Computed values

With r²SCAN, we obtain for ScVFe2 in P4/mmm a product of resistivity and electron mean free path along the least favourable axis of 13.1 ×10⁻¹⁶ Ω m² and a charge-current spin polarization Pj of 41 %.